DFT results

formula  symmetry  case  experiment  method  result
MgGeN2  I-42d  -  -  DD-RSH-CAM with spin-orbit coupling  calculated excess of the least direct gap over the band gap by DD-RSH-CAM 0.00 eV
cubic AgGaMg2  Fm-3m, #225  -  -  DFT (r2SCAN)  magnetic moment 0.0 μB per atom
orthorhombic K4MgO4Zn  Pbam, #55  -  -  DFT (r2SCAN)  density 3.08 g/cm³; energy above competing phases 18 meV/atom; cohesive energy 3.48 eV/atom
diindium pentatelluride(I)  Cc, #9  -  -  an independent-particle absorption spectrum (r2SCAN+rVV10, shifted to HSE06's gap)  birefringence at 589 nm 2.006; refractive index at 589 nm 4.95; calculated height of the onset of absorption above the band gap 0.36 eV
tetragonal GePt3Y  P4mm, #99  -  -  DFT (r2SCAN)  formation energy -1.0 eV per atom
tetragonal InO6SbTi  P42nm, #102  temperature: 300, bands: hse06, carriers: holes, doping: 19  -  derived from HSE06 and from r2SCAN's bands fitted to HSE06's (with spin-orbit coupling)  calculated band gap with spin-orbit coupling 3.75 eV
monoclinic NbO6Sr2Tl  P21/c, #14  -  -  DFT (r2SCAN)  formation energy -2.6 eV per atom
cubic GaHfPdRh  F-43m, #216  -  -  DFT (r2SCAN)  calculated band gap 0.0 eV
KHS  P21/m  -  -  rev-vdW-DF2  volume 23 Å³ per atom
tetragonal Ca2O4Ti  I4/mmm, #139  -  -  hybrid DFT (HSE06)  volume 12 Å³ per atom
rhombohedral magnesium metasilicate  R3c, #161  -  MgSiO3 (enstatite, Pbca): band gap = 8.8 eV (300 K, normal-incidence specular reflectance)  hybrid DFT (HSE06)  calculated least direct gap 7.58 eV
trigonal Al2GaPt2  P-3m1, #164  -  -  DFT (r2SCAN)  magnetic moment 0.0 μB per atom